According to HSE03, a nanosheet of Bi3 Ga2 Sb1 Te9 (Cm, No. 8) (thickness of 2 layers) has a calculated energy gap of 0.54 eV.
According to PBEsol, the Ge1 La1 Ni2 Sb1 (110) surface (P4/nmm, No. 129) (d$_{slab}$ = 8.6 Å) has a near-Fermi-level density of states (DOS, window half-width ≈ 0.2 eV) of 0.694 states/eV per atom.